Calculated properties

1. Au interstitial in a-Ta$_{4}$N, largest-void insertion with ionic relaxation, mean of the per-site values: DFT-r2SCAN (remark: a learned potential made the glass) Bader charge of Au (at the easiest hop's saddle) -1.47 e, Bader volume of Au (at the easiest hop's saddle) 23.2 Å³, magnetic moment of Au (at the easiest hop's saddle) 0 μB, distance from Au to its nearest atom (at the easiest hop's saddle) 2.60 Å
2. IrO$_{2}$ (space group P4$_{2}$/mnm), gold diffusion by exchange with a vacancy, on the Ir sublattice, in a pair with one Ir vacancy: DFT-r2SCAN (remark: a structure wasn't relaxed in its final electronic state) Bader charge of Au (in the lowest state) 1.55 e, magnetic moment of Au (in the lowest state) 0 μB, relaxation volume (in the lowest state) -0.7 Å³, shortest Au-O distance (in the lowest state) 2.01 Å
3. AuSn (space group P6$_{3}$/mmc), isostructural with NiAs: DFT-r2SCAN Bader charge of Au (on the site beside 2 Au and 6 Sn) -0.69 e, Bader charge of Sn (on the site beside 6 Au) 0.69 e
4. Au on Ti's site in amorphous TiB2, mean over sites: DFT-r2SCAN (remark: a learned potential made the glass) Bader charge of Au -0.53 e, Bader volume of Au 18.2 Å³, magnetic moment of Au 0 μB, distance from Au to its nearest atom 2.22 Å
5. extra Au atom in FSG dielectric (SiOF) (7% F), q = +2, average of the lowest-energy sites of the cells: DFT-r2SCAN (remark: the glass is a bond-switching model) Bader charge of Au 1.02 e, net spin moment 1 μB